Simulation summary

Calculations on Na_Al in B3 aluminium antimonide (net charge -2 e) with DFT-r2SCAN yield an on-site force constant of Na (softest direction) of 4.0 eV/Å², an on-site force constant of Na (intermediate direction) of 4.0 eV/Å² and an on-site force constant of Na (stiffest direction) of 4.1 eV/Å².
With DFT-r2SCAN, we obtain for Na_In in c-diindium trioxide (In position of site symmetry C2, defect charge -2) an on-site force constant of Na (softest direction) of 3.7 eV/Å², an on-site force constant of Na (intermediate direction) of 5.5 eV/Å² and an on-site force constant of Na (stiffest direction) of 6.3 eV/Å².